Computed values

B2 AlRh (No. 221), under biaxial strain of +1.5% in the (001) plane by DFT-r2SCAN => density of states within about 0.2 eV of the Fermi level 0.323 states/eV per atom, mean Fermi velocity 5.117 10⁵ m/s, energy relative to the unstrained cell 6.811 meV/atom, mean in-plane stress, positive in tension 5.654 GPa